Calculated properties

TiSi (Pnma, No. 62), boron trapped by the titanium vacancy, B coordinated by 3 Si and 6 Ti, host Si displaced from the lattice sites / r2SCAN (remark: not checked against measurements) / ZPE-uncorrected E_bind(B_i–vacancy) with attraction taken as positive: 1.12 eV / E_b of interstitial B to the vacancy (with ZPE, E_b > 0 for attraction): 1.14 eV
adsorbate-free Ru(0001), reaction N2H4 → NH2* + NH2* (dissociative adsorption), in-plane supercell area 1.01 nm² / transition-state theory on RPBE//r2SCAN+rVV10 (remark: r2SCAN+rVV10 missed its lab check on barriers) / log10 of the rate constant in s⁻¹ from the adsorbed state at 100 °C: 10.0 / log10 of the rate constant in s⁻¹ from the adsorbed state at 200 °C: 10.6 / log10 of the rate constant in s⁻¹ from the adsorbed state at 300 °C: 11.0 / log10 of the rate constant in s⁻¹ from the adsorbed state at 400 °C: 11.3
transition state of the gas-phase reaction MoOF4 + Si(NH2)4 → Mo(OSi(NH2)3)(NH2)F4, singlet path; second reactant: a molecular model of an amino group; surface modeled: silicon nitride / ωB97X-V / breaking Si–N bond length: 2.26 Å / order of the breaking silicon-nitrogen bond from Mayer analysis: 0.39 / length of the forming Mo–N bond: 2.09 Å / Mayer bond order of the incipient Mo···N bond: 0.85 / length of the forming Si–O bond: 1.82 Å / Mayer bond order of the incipient Si···O bond: 0.63
CHCHNH₂ adsorbate on the Al/Ni-terminated NiAl(110) facet / rev-vdW-DF2 / d_min(C–Al), adsorbate C to surface Al: 1.99 Å / d_min(C–Ni), adsorbate C to surface Ni: 2.05 Å / d_min(N–Al), adsorbate N to surface Al: 2.04 Å / longest intra-adsorbate C-H bond length: 1.11 Å / r(C–C) within the adsorbate: 1.41 Å / C-N bond length of the adsorbed species: 1.48 Å
α-quartz SiO₂, C substitutional on Si complexed with a vacancy on the O sublattice, charge -1, spin 1/2, about C1 symmetry, nucleus: O with 2 Si at 1.60 to 1.62 Å, 2.81 Å from the atom with the most spin / DD-PBE0 on HSE06 geometries / isotropic hyperfine parameter a for ¹⁷O: -10.9 MHz / anisotropic ¹⁷O hyperfine coupling constant b (A∥ = a + 2b): -3.02 MHz / ¹⁷O quadrupolar coupling constant C_Q: -5.13 MHz / N↑ − N↓ in the atom's Voronoi cell: 0.019 electrons
RhH(PF₃)₄(ads) → RhH(PF₃)₃(ads) + PF₃(ads) on P-covered Rh(111), initial P coverage 5.1 atoms nm⁻², slab cell with a surface area of 1.57 nm² / r2SCAN+rVV10//rev-vdW-DF2 (remark: the same calculation in rev-vdW-DF2 missed its lab check on clean surfaces' barriers; the slab's lower magnetic state isn't used) / forward barrier E_a,fwd, referenced to the adsorbed reactant: 1.07 eV / transition-state energy relative to the gas-phase reactant: 0.35 eV
the transition state of the gas-phase abstraction TiF4 + SiH3 → TiF3 + SiH3F, doublet path / ωB97X-D3(BJ) / breaking Ti–F bond length: 1.86 Å / order of the breaking titanium-fluorine bond from Mayer analysis: 0.65 / length of the forming Si–F bond: 2.25 Å / Mayer bond order of the incipient Si···F bond: 0.24
low-density amorphous InGaZnO₄ (4.75 g/cm³), O atom (neighbours Ga at 1.87 Å (which has 4 O), In at 2.11 Å (4 O), In at 2.12 Å (5 O); 3.29 Å from the defect) at an O vacancy (charge 0; the missing O was bonded to 3 In and 1 Ga; nearest metals In at 1.6 Å, In at 2.2 Å, In at 2.5 Å, Ga at 2.6 Å and Zn at 3.4 Å) / LAK on r2SCAN geometries (remark: such values missed their lab check; a learned potential made the glass) / ¹⁷O quadrupole coupling constant (C_Q): 4.83 MHz / asymmetry η_Q of the quadrupole coupling tensor: 0.70
(Hf, C)-codoped zb-AlN (Hf on 4.17% of cation sites, C on 4.17% of anion sites), 0 GPa, Al₄₆Hf₂C₂N₄₆ quasirandom supercell, single configuration / r2SCAN+rVV10 (remark: not checked against measurements) / a lattice parameter: 4.398 Å
the aqueous equilibrium [Ga(H2O)6]³⁺ + C3H3N2⁻ ⇌ [Ga(C3H4N2)(OH)(H2O)4]²⁺ + H2O, ligand, in any protonation state: pyrazole / PBE0-D3(BJ)/SMD//B3LYP-D4 with 12 explicit outer waters (remark: the same calculation in ωB97M-V/SMD missed its lab check; the method's mean absolute error on like measurements is 2.2 log units) / log K for binding at 25 °C: 13.4
clean copper (111) surface, reaction [C2H5S]* + Ru(EtCp)2 → EtCp* + [C2H5S]Ru(EtCp) (Ru(EtCp)2 = bis(ethylcyclopentadienyl)ruthenium) at a full inhibitor layer of ethanethiol (bound by EtSH → C2H5S* + ½ H2; 6.1 per nm²), 1.48 nm² surface unit cell, gas-phase pressure of 10 Pa / transition-state theory on optB88-vdW//r2SCAN+rVV10 (remark: not checked against measurements; a higher saddle may lie on the way; a surface atom is drawn up, over an unknown barrier; an inhibitor lifts off the surface, over an unknown barrier; from a constrained structure, not a true saddle; with estimated vibrations) / log10 of the site-normalised net rate (s⁻¹) at 150 °C, parallel reactions not considered: -40.4 / log10 of the site-normalised net rate (s⁻¹) at 250 °C, parallel reactions not considered: -32.0 / log10 of the site-normalised net rate (s⁻¹) at 350 °C, parallel reactions not considered: -26.3
Hf on Ta's site in amorphous Ta2N, mean over sites / RPBE on r2SCAN geometries (remark: not checked against measurements; a learned potential made the glass) / site-substitution energy against elemental bulk Hf and Ta: -0.48 eV
amorphous In-Ga-Zn-O (In:Ga:Zn = 1:3:2), O atom (neighbours Ga at 1.89 Å (which has 5 O), In at 2.09 Å (5 O), In at 2.16 Å (4 O); 2.68 Å from the defect) at an O vacancy (charge +1; the missing O was bonded to 1 In and 2 Ga; nearest metals In at 2.1 Å, Ga at 2.1 Å, Ga at 2.8 Å, Ga at 3.2 Å and Ga at 3.3 Å) / r2SCAN (remark: a learned potential made the glass; it may ionize in a larger cell; this form is never the stable one in HSE06) / s-orbital spin population in the atom's PAW sphere: 0.012 electrons / n_p↑ − n_p↓ within the atomic PAW sphere: 0.039 electrons
adsorbate-free rutile-type SnO₂(110), reaction Sn* + TiCl4(g) → [1 Ti in Sn's place]* + SnCl4(g) at a top Sn atom (originally bonded to 5 O), 1.29 nm² slab cell / HSE06-D3(BJ)//r2SCAN+rVV10 (remark: not checked against measurements; sensitive to the slab's thickness) / energy change of the conversion reaction: -0.80 eV
amorphous In-Ga oxide (In:Ga = 1:1), mean spectrum of 8 random O atoms, defect-free, quenched sample 4, 1 eV broadening, energy scale calibrated to ZnO's measured peak / LAK with a full core hole on r2SCAN geometries (remark: such values missed their lab check; a learned potential made the glass) / rising-edge energy at 0.25 Mb in the O K-edge absorption spectrum: 531.95 eV / centre of gravity of the oxygen K-edge X-ray absorption spectrum over 528–548 eV: 538.48 eV / O K-edge XAS peak position (1st of 2 peaks): 533.9 eV / hν at the 2nd of 2 O K-edge absorption maxima: 537.7 eV
tetragonal PbTiO3 (P4mm), W on Pb's site / r2SCAN with HSE06 band edges (remark: such peaks were too low in GaN) / emission peak energy for radiative hole capture in charge state +2: 0.90 eV